Calculated properties

Crystal & Space group & Theory & Result & measured \\
\hline
tetragonal La$_{4}$Te$_{5}$Y & I4/m & r2SCAN+rVV10 & mean net atomic charge of La from Bader analysis 1.47 e; mean net atomic charge of Y from Bader analysis 1.69 e; mean net atomic charge of Te from Bader analysis -1.51 e & - \\
MgRh2PdC & P4/mmm & DFT-r2SCAN & V$_{zz}$ at the Pd nucleus 0.20 ×10²¹ V/m²; electric field gradient asymmetry η at the palladium nucleus 0.00; Pd NQCC (absolute value) 3.13 MHz; Pd NQR frequency ν$_{NQR}$ (highest line) 0.938 MHz; V$_{zz}$ at the C nucleus 1.87 ×10²¹ V/m²; electric field gradient asymmetry η at the carbon nucleus 0.00 & - \\
cubic baria & Pm$\bar{3}$n & DFT-HSE06 & calculated direct band gap 2.10 eV; calculated fundamental gap including spin–orbit effects 2.10 eV & BaO (NaCl type, Fm-3m): smallest direct gap 3.98 eV (single crystal, 2 K, direct gap at X point); BaO (rocksalt, Fm-3m): band gap 4.0 eV \\
triclinic CrFe$_{2}$O$_{24}$P$_{6}$Ti$_{3}$ & P1 & r2SCAN+U & G-modulus 52.5 GPa; modulus of elasticity 140 GPa; Poisson coefficient 0.33; crystallographic density D$_{x}$ 3.32 g/cm^3; bulk modulus B 140 GPa; A^U 0.36 & - \\
tetragonal Ag$_{2}$RuY$_{2}$ & I4/mmm & DFT-r2SCAN & formation enthalpy -0.35 eV per atom & - \\
Sc6Cu5Ge & Immm & DFT-r2SCAN & C$_{44}$ 53.3 GPa; C$_{55}$ 23.2 GPa; C$_{66}$ 60.9 GPa & - \\
LaCu2O4 & I41/a & DFT-r2SCAN & n-type DOS effective mass 2.0 mₑ; N$_{C}$ (300 K) 7.1e+19 cm^-3; energy offset of the next same-spin conduction band 0.20 eV; hole effective mass 14 mₑ; hole density-of-states effective mass 15 mₑ; 300 K effective density of valence-band states N$_{V}$ 1.4e+21 cm^-3 & - \\
orthorhombic C$_{12}$H$_{8}$Br$_{2}$FeN$_{4}$ & Pnnm & r2SCAN+rVV10 shifted to the HSE06 gap & calculated energy difference ΔE (absorption onset minus band gap) 0.07 eV; direct-transition absorption onset at α = 10 × 10⁴ cm⁻¹ 2.70 eV; α$_{dir}$(589 nm) 0.00 per μm; maximum theoretical PV efficiency for a 0.5-micrometer-thick absorber (direct absorption only) 9.7 % & - \\
monoclinic Cr$_{3}$Mn$_{3}$O$_{8}$ & C2/m & r2SCAN+U & energy above the ground-state hull 9 meV atom⁻¹; crystallographic density D$_{x}$ 4.90 g/cm^3 & - \\
monoclinic Ag$_{2}$CdS$_{3}$SeSn & Cm & r2SCAN+rVV10 & incompressibility 58 GPa & - \\
orthorhombic AgInMg$_{2}$ & Pmm2 & DFT-r2SCAN & Ag-4d N(E$_{F}$) per eV per Ag atom 0.030; In-5s N(E$_{F}$) per eV per In atom 0.095; In-5p N(E$_{F}$) per eV per In atom 0.46 & - \\
triclinic C$_{10}$H$_{12}$F$_{6}$NO$_{2}$P & P$\bar{1}$ & r2SCAN + spin-orbit coupling & spin-orbit-induced spin splitting in the valence band 0.00 meV; valence-band linear Rashba/Dresselhaus spin-splitting coefficient 0.00 eV Å; conduction-band spin splitting 0.00 meV; CB spin-splitting coefficient α 0.00 eV Å & - \\
EuMn2P2 & P-3m1 & DFT-r2SCAN & real part ε$_{1}$ of the complex permittivity for 633 nm light 8.1; Im(ε) at 633 nm 8.6 & - \\
cubic InNiPdZn & F$\bar{4}$3m & DFT-r2SCAN & bare intraband plasma frequency ħω_p 7.33 eV; first (lowest) plasmon energy 12.56 eV; −Re(ε)/Im(ε) at a wavelength of 633 nm 0.12; solar-weighted absorptance of an optically thick sample 34 %; T$_{lum}$ (film thickness 10 nm) 35 %; mean interband ε″ (800–2500 nm) 5.3 & - \\
ZnMnSn2O6 & R3 & r2SCAN+U & linear pressure coefficient of E$_{g}$ 6.1 meV/GPa; calculated dE_g/d ln V -0.95 eV; calculated volume deformation potential of the minimum direct band gap -0.96 eV; fractional change in magnetic moment per fractional change in volume 0.03; bulk modulus B 157 GPa & - \\
tetragonal ordered Ga$_{0.5}$Al$_{0.5}$Sb & P$\bar{4}$m2 & r2SCAN+rVV10 & V$_{zz}$ at the Ga nucleus -0.018 ×10²¹ V/m²; electric field gradient asymmetry η at the gallium nucleus 0.00; Ga NQCC (absolute value) 0.074 MHz; Ga NQR frequency ν$_{NQR}$ (highest line) 0.037 MHz; V$_{zz}$ at the Al nucleus 0.00 ×10²¹ V/m²; V$_{zz}$ at the Sb nucleus -6.55 ×10²¹ V/m² & - \\